Crystal & Symmetry & Method & Result \\
\hline
GaO$_{2}$PS & P4mm & HSE06+D3 & calculated smallest direct gap 2.322 eV \\
CuGeHfSi & P4/nmm & DFT-LDA & density of states within about 0.2 eV of the Fermi level 0.397 states/eV per atom \\
C$_{2}$Hf$_{2}$Zr & R$\bar{3}$m & GGA-PBEsol & resistivity times mean free path, ρλ (in the basal plane) 16.26 10⁻¹⁶ Ω m²; resistivity times mean free path, ρλ (along c) 28.78 10⁻¹⁶ Ω m²; Poisson's ratio (Hill average) 0.287; longitudinal speed of sound in a polycrystal 5.041 km/s; transverse speed of sound in a polycrystal 2.755 km/s; elastic Debye temperature 372.4 K \\
AuPd & P$\bar{6}$m2 & DFT-LDA & volume 15 Å³ per atom \\